Simulation summary

BaSi2O5 [P21/c] by DFT-r2SCAN => energy relative to the most stable decomposition products 142 meV per atom
Ag2Te3O8 [P-1] by DFT-r2SCAN => energy relative to the most stable decomposition products 48 meV per atom
SrMnSiO5 [P-1] by DFT-r2SCAN => energy relative to the most stable decomposition products 35 meV per atom
KNbTeO₆ [Ima2, no. 46] by DFT-r2SCAN => energy relative to the most stable decomposition products -65 meV per atom
UAl₄C₄ [I4/m, no. 87] by DFT-r2SCAN (remark: with spin-orbit coupling) => energy relative to the most stable decomposition products 52 meV per atom
Ir₉Zn₅GaSi₃ [P3m1, no. 156] by DFT-r2SCAN => energy relative to the most stable decomposition products 22 meV per atom, DOS at the Fermi level 0.13 per eV per atom
NaSn₆Ge₂₄MoTe₃₂ [Cm, no. 8] by r2SCAN+rVV10 (remark: with spin-orbit coupling) => energy relative to the most stable decomposition products 66 meV per atom
NbV3O10 [P21] by DFT-r2SCAN => energy relative to the most stable decomposition products 26 meV per atom
V3Mn5Si16 [Fmmm] by DFT-r2SCAN => energy relative to the most stable decomposition products 35 meV per atom, DOS at the Fermi level 0.14 per eV per atom
Co₃Rh₃Al₂ [P4/mmm, no. 123] by DFT-r2SCAN => energy relative to the most stable decomposition products 21 meV per atom
GdAg₈CuHg₁₄Ga₈S₃₂ [P1, no. 1] by DFT-r2SCAN => energy relative to the most stable decomposition products 37 meV per atom
KNaZn₂H₂Te₂ [P2₁/m, no. 11] by r2SCAN+rVV10 => energy relative to the most stable decomposition products 45 meV per atom
InAl₃Sb₄ [Pmc2₁, no. 26] by DFT-r2SCAN => energy relative to the most stable decomposition products 15 meV per atom
Sc₁₈Hf₄Zn₄₁ [P3, no. 143] by DFT-r2SCAN => energy relative to the most stable decomposition products 26 meV per atom, atomization energy per atom 2.87 eV/atom, DOS at the Fermi level 0.45 per eV per atom
Na₃LiMg₂Zn₂F₁₂ [I4₁/acd, no. 142] by DFT-r2SCAN => energy relative to the most stable decomposition products 56 meV per atom
LiHf₆Zr₁₀O₂₉N [P1, no. 1] by DFT-r2SCAN => energy relative to the most stable decomposition products 86 meV per atom